Simulation summary

An N atom (in C2H6NSi; bonded to 2 C and Si; accepting an H bond from O) of the adsorbed product of the step O-SiH(NMe2)2* → O-SiH(NMeCH2)* + HNMe2 (earlier: SiH(NMe2)3 binds at O-H and loses NMe2 as HNMe2) on OH-terminated α-cristobalite SiO2(101) bearing 4.9 single Si–OH groups per square nanometer (areal coverage of 0.61 per square nanometer) was studied in r2SCAN ΔSCF on r2SCAN+rVV10 geometries (remark: its lab check passed, but had no case like this; the product may have lower forms), where its core-level N 1s binding energy (from the vacuum level of the adsorbate-free surface, calibrated to one measured line) equals 404.43 eV.